Computed values

Crystal  System  Theory  Remark  Result
melt-quenched amorphous InGaZnO$_{4}$ (quench rate 3 K/ps)  O atom (bonded to 2 Ga and 1 Zn at 1.85 to 1.93 Å), defect-free, quenched sample 7  HSE06 on r2SCAN geometries  such values missed their lab check; a learned potential made the glass  NQCC C_Q for ¹⁷O 4.13 MHz
amorphous oxide of Ga and Zn in the atomic ratio 1:2  O atom (bonded to 1 Ga and 3 Zn; 2.95 Å from the defect) at interstitial H (charge -1; as H on metal; nearest metals Zn at 1.6 Å, Zn at 1.7 Å, Zn at 2.9 Å, Ga at 3.0 Å and Zn at 3.2 Å)  HSE06 on r2SCAN geometries  such values missed their lab check; a learned potential made the glass; usually not the lowest form at this charge  NQCC C_Q for ¹⁷O -1.89 MHz
amorphous In-Ga-Zn-O (In:Ga:Zn = 1:3:2)  O atom (bonded to 1 In and 2 Ga; 3.38 Å from the defect) at an O vacancy (charge +2; the missing O was bonded to 2 In, 1 Ga and 1 Zn; nearest metals Ga at 2.1 Å, In at 2.3 Å, Zn at 2.5 Å, In at 2.7 Å and Ga at 3.6 Å)  r2SCAN meta-GGA  such values missed their lab check; a learned potential made the glass; includes a lasting rearrangement of the glass  NQCC C_Q for ¹⁷O 4.35 MHz; η (EFG) 0.27
amorphous In-Ga-Zn-O (In:Ga:Zn = 1:3:6)  O atom (bonded to 2 Ga and 2 Zn; 2.94 Å from the defect) at interstitial H (charge -1; as H on metal; nearest metals Zn at 1.6 Å, Zn at 1.7 Å, Ga at 2.3 Å, Zn at 2.8 Å and In at 3.1 Å)  LAK on r2SCAN geometries  such values missed their lab check; a learned potential made the glass; usually not the lowest form at this charge  NQCC C_Q for ¹⁷O 2.85 MHz
amorphous In-Zn oxide (In:Zn = 1:3)  O atom (neighbours Zn at 1.94 Å (which has 4 O), Zn at 2.05 Å (5 O), In at 2.09 Å (5 O), In at 2.24 Å (5 O); 2.53 Å from the defect) at interstitial H (charge -1; as H on metal; nearest metals Zn at 1.6 Å, Zn at 1.8 Å, In at 2.2 Å, Zn at 2.6 Å and Zn at 3.4 Å)  HSE06 on r2SCAN geometries  such values missed their lab check; a learned potential made the glass; usually not the lowest form at this charge; includes a lasting rearrangement of the glass  NQCC C_Q for ¹⁷O -2.45 MHz; η (EFG) 0.28
amorphous In-Ga-Zn-O (In:Ga:Zn = 1:1:4)  O atom (bonded to 1 In, 1 Ga and 1 Zn at 1.83 to 2.18 Å), defect-free, quenched sample 2  r2SCAN meta-GGA  such values missed their lab check; a learned potential made the glass  NQCC C_Q for ¹⁷O 5.18 MHz; η (EFG) 0.47
amorphous In-Ga-Zn-O (In:Ga:Zn = 1:1:2)  O atom (bonded to 2 In and 1 Ga at 1.86 to 2.09 Å), defect-free, quenched sample 3  LAK on r2SCAN geometries  such values missed their lab check; a learned potential made the glass  NQCC C_Q for ¹⁷O 4.88 MHz
amorphous In-Ga-Zn-O (In:Ga:Zn = 3:1:1)  O atom (bonded to 2 In and 2 Ga; 3.28 Å from the defect) at interstitial H (charge -1; as H on metal; nearest metals Ga at 1.6 Å, Ga at 2.1 Å, Ga at 3.1 Å, In at 3.2 Å and In at 3.2 Å)  r2SCAN meta-GGA  such values missed their lab check; a learned potential made the glass; usually not the lowest form at this charge  NQCC C_Q for ¹⁷O -2.21 MHz; η (EFG) 0.83
amorphous In-Ga-Zn-O (In:Ga:Zn = 2:2:1)  O atom (bonded to 2 In and 1 Ga; 3.32 Å from the defect) at interstitial H (charge -1; as a hydroxyl; nearest metals Zn at 2.5 Å, In at 2.6 Å, In at 2.6 Å, Zn at 2.9 Å and Ga at 3.0 Å)  LAK on r2SCAN geometries  such values missed their lab check; a learned potential made the glass; metals trap two of the electrons, and in HSE06 such forms are almost never as stable as charge +1; includes a lasting rearrangement of the glass  NQCC C_Q for ¹⁷O 5.51 MHz
amorphous In-Ga-Zn-O (In:Ga:Zn = 1:2:1)  O atom (bonded to 1 Ga and 2 Zn; 2.76 Å from the defect) at interstitial H (charge -1; as a hydroxyl; nearest metals Zn at 2.3 Å, Ga at 2.4 Å, Zn at 2.9 Å, In at 2.9 Å and Ga at 3.0 Å)  HSE06 on r2SCAN geometries  such values missed their lab check; a learned potential made the glass; metals trap two of the electrons, and in HSE06 such forms are almost never as stable as charge +1; includes a lasting rearrangement of the glass  NQCC C_Q for ¹⁷O 4.49 MHz
amorphous In-Ga-Zn-O (In:Ga:Zn = 5:1:3)  O atom (bonded to 1 In and 2 Ga; 2.95 Å from the defect) at an O vacancy (charge 0; the missing O was bonded to 2 In, 1 Ga and 1 Zn; nearest metals Ga at 1.8 Å, In at 2.1 Å, In at 2.1 Å, Zn at 2.5 Å and Ga at 3.5 Å)  HSE06 on r2SCAN geometries  such values missed their lab check; a learned potential made the glass  NQCC C_Q for ¹⁷O 5.79 MHz
amorphous oxide of Ga and Zn in the atomic ratio 1:1  O atom (bonded to 1 Ga and 3 Zn; 3.11 Å from the defect) at an O vacancy (charge 0; the missing O was bonded to 2 Ga and 1 Zn; nearest metals Ga at 1.4 Å, Zn at 1.8 Å, Ga at 2.1 Å, Ga at 3.3 Å and Zn at 3.3 Å)  LAK on r2SCAN geometries  such values missed their lab check; a learned potential made the glass  NQCC C_Q for ¹⁷O -3.38 MHz